Ga6NP2As3 (C2), neutral Ga-on-As antisite (site 1 of 3), 36-atom cell, from the pure elements | DFT-r2SCAN (remark: doubtful: it includes the strain energy of another functional's geometry) | E_form: 2.25 eV
Ca3SeC3 (P-6m2), (11-20) surface, 8.1 Å film | r2SCAN+D3(BJ)-ATM | CBM depth below vacuum: 2.05 eV
Sc3Zn2In intermetallic (P4/mmm), Ti at the Sc position (8-fold site), 1 out of 12 | DFT-r2SCAN | a-axis lattice constant: 3.304 Å | cell length c: 10.69 Å | average bond length at the dopant site (8 nearest neighbors): 2.784 Å | change in cell volume per atom: -1.355 %
yttrium manganese germanide (YMn2Ge2) (I4/mmm), neutral vacancy on the Y sublattice, supercell of 25 atoms | DFT-r2SCAN | DOS within ~0.4 eV of EF: 0.484 states/eV per atom | spin polarisation in the vicinity of the Fermi level: -26.28 % | net μ_spin per cell: 38.04 μB | largest local magnetic moment (spin contribution): 3.874 μB
calcium lead tin oxide (Ca2PbSnO6) (P2_1/c), (010) surface plane, t_film = 11.6 Å | HSEsol | calculated lowest direct bandgap: 2.325 eV
Zn4PS2Cl (I4/mmm) | DFT-PBEsol | formation energy from the elements: -0.42 eV/atom
Ca2SnO4 (Pbam), Ir substituting for Sn, 1 in 4 | DFT (LDA) (remark: doubtful: it includes the strain energy of another functional's geometry) | energy of substitution: 3.66 eV
tantalum niobium chromium nitride (Ta2Nb2CrN5) (I4mm), (110) surface plane, t_film = 6.5 Å | r2SCAN+rVV10 (remark: not the ground state; doubtful: the cell's symmetry or starting geometry may have kept it from a lower structure) | E_vac − EF: 2.83 eV
ordered AlP0.2Sb0.8(100) (I-4), t_film = 4.7 Å | DFT-PBEsol | E_vac − EF: 4.23 eV
Ni5AuSn2 (Ama2), neutral Au vacancy, 48-atom cell, from the pure elements | DFT-PBEsol | E_form: 0.27 eV
ordered Sn0.0625Ge0.75Si0.1875 (P3m1), neutral vacancy on the Si sublattice (site 3 of 3), 64-atom cell, chemical potentials of the pure elements | r2SCAN+SOC (remark: doubtful: it includes the strain energy of another functional's geometry) | E_form: 2.34 eV
UV2 intermetallic (Fd-3m), Lu at the U position, 1 out of 8 | DFT-PBEsol | DOS within ~0.4 eV of EF: 1.777 states/eV per atom
lanthanum nickel aluminum germanide (La2Ni3AlGe4) (C222), Si at the Ge position (site 1 of 3), 1 out of 12 | DFT-HSE06 | energy of substitution: -0.22 eV
Al3InSbAs3 (P1) | DFT-HSE06 | electron effective mass m*: 0.14 m0
Ru2Rh3CoAl6 intermetallic (I4/mmm), neutral Ru on the Al site (next to 4 Rh and 4 Ru), supercell of 24 atoms | DFT-HSE06 (remark: doubtful) | net μ_spin per cell: 3.784 μB
YScIn2N4 (P4mm), (110) surface, 11.7 Å film | r2SCAN+SOC | CBM depth below vacuum: 2.83 eV
Pd4NiCoFe4Mn2 (Pmm2) | HSE03 (remark: doubtful: it includes the strain energy of another functional's geometry) | mixing enthalpy with respect to Pmm2 Mn2Fe4CoNi5 and Pmm2 Mn2Fe4CoPd5: -9.072 meV per atom
Fe3Pt intermetallic (I4/mmm), (100) surface plane, t_film = 7.3 Å | HISS (remark: doubtful: the run may have ended in a false, metastable or unconverged electronic or spin state) | magnetization M: 2.49 μB per atom
TaMn2Co3 (Cmmm), (010) surface, 18.5 Å film | WC | magnetization M: 1.52 μB per atom
fluorite-type In2Au | SOGGA (remark: doubtful) | DOS within ~0.4 eV of EF: 0.315 states/eV per atom
Hf5CuZn4 intermetallic (P4/mmm), neutral vacancy on the Hf sublattice (site 1 of 3), 40-atom cell, chemical potentials of the pure elements | optB88-vdW (remark: doubtful: it includes the strain energy of another functional's geometry) | E_form: 1.61 eV
indium manganese fluoride (InMnF3) (Ama2), (100) surface plane, t_film = 8.1 Å | DFT-r2SCAN (remark: not the ground state) | CBM depth below vacuum: 2.82 eV
zirconium indium nitride (Zr2InN) (P6_3/mmc), Sn at the In position, 1 out of 8 | DFT (LDA) | DOS within ~0.4 eV of EF: 0.406 states/eV per atom
calcium gold silicide (Ca4Au5Si3) (Cm), neutral vacancy on the Ca sublattice (next to 6 Au, 4 Ca and 6 Si), 36-atom cell, chemical potentials of the pure elements | DFT-r2SCAN | E_form: 2.89 eV